Simulation summary

Within r2SCAN, interstitial H near the interface of SiO2 on the polar faces of 4H-SiC (1.6 Å into the amorphous SiO2 from interface 1, the Si face, (0001), of 4H-SiC against SiO2, bonded to 1 O at charge +1, bonded to 1 Si at charge -1) (remark: one site in one model; a metastable level in HSE06; the H stays a proton, with its electrons on the stack's own atoms; its depth differs with its charge; the same calculation in HSE06 missed its lab check) is found to have a 0/-1 CTL referenced to the 4H-SiC VBM of 1.29 eV.